| formula | space group | case | method | result |
|---|---|---|---|---|
| TaNb3Mo | #2 | - | r2SCAN | density of states within about 0.4 eV of the Fermi level 1.063 states/eV per atom |
| Fe3PtNi2 | P4/mmm | (110) surface, 7.3 Å film | PBEsol | density of states within about 0.2 eV of the Fermi level 1.040 states/eV per atom; largest spin moment on one atom 2.997 μB |
| MgBeSn2As4 | I-4 | (100) surface, 5.8 Å film | HSE06 | surface energy 0.7 J/m2 |
| TaMnCo2 | #225 | vanadium replacing manganese, 1 in 8 | r²SCAN+rVV10 | density of states within about 0.4 eV of the Fermi level 0.449 states/eV per atom; spin polarisation near the Fermi level 74.64 %; net spin moment of the cell 45.79 μB; largest spin moment on one atom 3.669 μB |